revPBE run on Tl2Ba2CaCu2O8 (I4/mmm) finished: μ_spin(Cu) = 0.00 μ_B